clean (0001) facet of Ru, reaction HfCpCl3 → C5H4Cl3Hf* + H* (by C-H scission; HfCpCl3 = trichloro(cyclopentadienyl)hafnium) at a full inhibitor layer of butanethiol (bound by BuSH → C4H9S* + ½ H2; 5.7 per nm²), less one molecule per cell,, 1.57 nm² periodic slab, gas held at 10 Pa by transition-state theory on rev-vdW-DF2//r2SCAN+rVV10 (remark: not checked against measurements; an unconfirmed saddle; assumes that the H is carried off; with estimated vibrations) => log10 of the net rate per site in s⁻¹, ignoring competing reactions (150 °C) -11.4, log10 of the net rate per site in s⁻¹, ignoring competing reactions (250 °C) -9.6, log10 of the net rate per site in s⁻¹, ignoring competing reactions (350 °C) -8.3
bixbyite In2O3 in Ia-3, vacancy of In, charge 0, spin 1/2, on the In site with 6 O at a mean 2.19 Å, about C2 symmetry, nucleus: In with 5 O at 2.05 to 2.21 Å, 3.16 Å from the atom with the most spin, mean of 2 alike by DFT-HSE06 (remark: the isotropic part lacks core polarization) => principal ¹¹⁵In hyperfine value (smallest in size) -6.48 MHz, principal ¹¹⁵In hyperfine value (middle in size) -7.46 MHz, principal ¹¹⁵In hyperfine value (largest in size) -7.63 MHz
fluorine-doped silicate glass (SiOF) with 7 at% F (Si36F8O68 supercell), reaction Si-F + H2 → Si-H + HF of one molecule with one Si-F bond, at one 1.59 Å bond picked for a low transition state, with the attacked Si bonded to F at 1.59, O at 1.61, O at 1.61 and O at 1.61 Å, and the leaving F to 1 Si, at the transition state by r2SCAN+rVV10 (remark: the glass is a bond-switching model) => imaginary wavenumber with the rest of the glass held still 805 cm-1, distance from the attacked Si to the leaving F 2.01 Å, distance from the attacked Si to the molecule's attacking H 1.66 Å, distance from the molecule's attacking H to the transferred H 0.95 Å, distance from the leaving F to the transferred H 1.23 Å
(0001)-oriented wurtzite Al0.67Sc0.33N between shorted (111)-oriented platinum electrodes, 8 cation planes thick, ordered alloy with zigzag chains of the rarer cation, fcc Pt strained to fit the film, single domain, with 1 N added for each outermost cation at its top interface, polarized toward the top interface by r2SCAN+rVV10 (remark: not checked against measurements; includes any change in the interface's reconstruction) => energy change from the stoichiometric interface (relative to N2 at 0 K, uncorrected) 0.65 eV per N added
amorphous SiO2 film surface with an areal OH density of 4.1/nm², tetrakis(dimethylamido)hafnium adsorbed on a full inhibitor layer of butylphosphonic acid (bound by BuPO3H2 + OH* → PC4H10O3* + H2O; 3.4 per nm²), less one molecule per cell,, supercell area of 1.45 nm² by optB88-vdW//r2SCAN+rVV10 (remark: not checked against measurements; one patch of a glass that a learned potential made; the slab has a lower form) => molecular adsorption energy (negative if bound) -1.76 eV
amorphous oxide with a metal composition of In:Ga:Zn = 2:3:1, Ga atom (bonded to 4 O; 3.99 Å from the defect) at an O vacancy holding one H (charge +1; as H on metal; the missing O was bonded to 2 In, 1 Ga and 1 Zn; nearest metals Ga at 1.8 Å, In at 2.1 Å, Zn at 2.5 Å, In at 2.5 Å and In at 3.6 Å) by LAK on r2SCAN geometries (remark: such values missed their lab check; a learned potential made the glass) => quadrupole coupling C_Q of ⁷¹Ga -19.7 MHz
wurtzite GaN with Zn on 4.17% of the cation sites and Ta on 2.08% of the cation sites, stress-free, one quasi-random Ga45Zn2TaN48 cell, single domain by DFT-HSE06 (remark: the same calculation in r2SCAN+rVV10 missed its lab check) => piezoelectric constant d33 2.8 pm/V, piezoelectric constant d31 -1.4 pm/V, piezoelectric constant d15 -2.9 pm/V, piezoelectric constant d33,f of a clamped film (along c) 2.08 pm/V
gas-phase dissociative electron attachment e⁻ + HfH(vinyl)3 → Hf(vinyl)3 + H⁻ by r2SCAN-D4//ωB97X-D3(BJ) (remark: not checked against measurements) => thermochemical threshold energy at 0 K 2.54 eV